DFT results

RPBE//r²SCAN+rVV10 run on bare molybdenum(110), full inhibitor layer of trimethylamine (bound by NMe3 → C3H8N* + ½ H2), 1.54 nm² cell, 3.3 molecules per nm² (remark: r2SCAN+rVV10 missed its lab check on layers' densities and losses; its electronic state is in doubt) finished: mean per-molecule reaction energy (ΔE) = 0.35 eV, reaction energy for refilling the vacancy left by the most weakly bound molecule = 0.94 eV
ωB97M-V//r²SCAN+rVV10 run on amorphous Al2O3 with 7.2 OH/nm², full inhibitor layer of pentanenitrile (bound by BuCN + H* → C5H10N*), 1.11 nm² cell, 4.5 molecules per nm² (remark: r2SCAN+rVV10 missed its lab check on layers' densities and losses; one patch of a glass that a learned potential made; sensitive to the site; the slab has a lower form; this layer may not form) finished: mean per-molecule reaction energy (ΔE) = -1.06 eV, reaction energy for refilling the vacancy left by the most weakly bound molecule = -0.85 eV
r²SCAN+rVV10 run on a-Si3N4 with 4.3 F/nm² and 4.3 NH/nm², full inhibitor layer of butanethiol (bound by BuSH → C4H9S* + H*, opening a bond of the surface), 1.16 nm² cell, 1.7 molecules per nm² (remark: this method missed its lab check on layers' densities and losses; one patch of a glass that a learned potential made; sensitive to the site; the slab has a lower form; this layer may not form) finished: mean per-molecule reaction energy (ΔE) = -1.39 eV, reaction energy for refilling the vacancy left by the most weakly bound molecule = -1.11 eV
optB88-vdW//r²SCAN+rVV10 run on amorphous SiO2 with 4.1 OH per nm², full inhibitor layer of pyridine (bound by pyridine → pyridine*), 1.45 nm² cell, 2.1 molecules per nm² (remark: r2SCAN+rVV10 missed its lab check on layers' densities and losses; one more molecule would fit; one patch of a glass that a learned potential made; the slab has a lower form; this layer may not form) finished: mean per-molecule reaction energy (ΔE) = -1.07 eV, reaction energy for refilling the vacancy left by the most weakly bound molecule = -0.92 eV
RPBE//r²SCAN+rVV10 run on bare tungsten(110), full inhibitor layer of pinacolborane (bound by HBpin → BC6H12O2* + ½ H2), 1.48 nm² cell, 2.7 molecules per nm² (remark: r2SCAN+rVV10 missed its lab check on layers' densities and losses; this form may be reached only by further steps) finished: mean per-molecule reaction energy (ΔE) = 0.43 eV, reaction energy for refilling the vacancy left by the most weakly bound molecule = 1.06 eV
r²SCAN+rVV10 run on TiN (100), bare, full inhibitor layer of pyridine (bound by pyridine → C5H4N* + ½ H2), 1.78 nm² cell, 4.5 molecules per nm² (remark: this method missed its lab check on layers' densities and losses; its electronic state is in doubt) finished: mean per-molecule reaction energy (ΔE) = -0.82 eV, reaction energy for refilling the vacancy left by the most weakly bound molecule = -0.57 eV
RPBE//r²SCAN+rVV10 run on bare Ru(0001), full inhibitor layer of trimethoxy(propyl)silane (bound by Si(nPr)(OMe)3 → SiC6H15O3* + ½ H2), 1.57 nm² cell, 1.9 molecules per nm² (remark: r2SCAN+rVV10 missed its lab check on layers' densities and losses) finished: mean per-molecule reaction energy (ΔE) = 1.46 eV, reaction energy for refilling the vacancy left by the most weakly bound molecule = 2.01 eV